Computed values

gas-phase ligand exchange Ni(CH2CHCH2)Cp + Ga(CH3)3 → Ni(CH3)Cp + Ga(CH2CHCH2)(CH3)2 by collision-limit rate theory on ωB97M-V//ωB97X-D3(BJ) (remark: not checked against measurements; no saddle was found, and the real rate may be far lower; part of the path wasn't followed, so the barrier may be higher; one step's saddle wasn't found in DFT; needs a change of spin, so may be far slower) -> log10 of an upper bound on the rate constant in cm³ molecule⁻¹ s⁻¹ (100 °C, singlet path, high-pressure limit) -21.7, log10 of an upper bound on the rate constant in cm³ molecule⁻¹ s⁻¹ (200 °C, singlet path, high-pressure limit) -18.6, log10 of an upper bound on the rate constant in cm³ molecule⁻¹ s⁻¹ (300 °C, singlet path, high-pressure limit) -16.5, log10 of an upper bound on the rate constant in cm³ molecule⁻¹ s⁻¹ (400 °C, singlet path, high-pressure limit) -15.1